{"compound": "Hg2PoTe", "space_group": "P4/mmm", "method": "PBEsol", "density of states within about 0.2 eV of the Fermi energy [states/eV per atom]": 0.579, "average Fermi velocity [10⁵ m/s]": 8.322}